NiSe2V2O10 (P-1), neutral vacant vanadium site, supercell size: 30 atoms / DSH (remark: doubtful) / calculated widest gap near the Fermi level 1.391 eV / calculated gap between filled and empty levels 1.391 eV / net spin moment of the cell 3 μB / largest spin moment on one atom 1.420 μB
intermetallic Au6Cu7(10-11) surface (R-3m), 4.2 Å slab / r2SCAN meta-GGA / surface energy 1.2 J/m2